DFT results

Formula & System & Method & Specific surface energy [J/m2] \\
\hline
rock-salt yttrium monoselenide(0 0 1) & d$_{slab}$ = 8.5 Å & PET-OMAD-S (machine-learned potential) & 0.49 \\